Simulation summary

HfO2 (amorphous, bare surface), reaction Ru(EtCp)2 → Ru(EtCp)* + EtCp* (Ru(EtCp)2 = bis(ethylcyclopentadienyl)ruthenium), A = 1.19 nm², P = 10 Pa
functional: transition-state theory on HSE06-D3(BJ)//r2SCAN+rVV10
remark: r2SCAN+rVV10 missed its lab check on sticking probabilities; a lower path may exist; one patch of a glass that a learned potential made
log10 of the back-reaction rate constant in s⁻¹ at 250 °C: -5.0